First-principles data

formula  space group  method  remark  highest-frequency Γ mode without LO–TO splitting [cm⁻¹]
CaTiIr2Ge  I-4m2  HISS  without LO-TO splitting  300